Calculated properties

r2SCAN+rVV10 gives a surface O atom (bonded to Si, and to Al of the adsorbate; 0.6 Å below the adsorbate-free surface's top heavy atom; one of 2 alike) beside the adsorbed product of the step O-H* + O-AlMeCl* → (O)2AlCl* + CH4 (earlier: AlMe2Cl monomer binds at O-H and loses Me as CH4) on amorphous SiO2 with 4.1 OH per nm² (coverage 0.69 per nm²) (remark: one small patch, and a learned potential made the glass; the surface is metastable, as it has a lower form; the product may have lower forms) a bond length O-Si of 1.61 Å and a bond length O-Al (to the adsorbate) of 1.73 Å.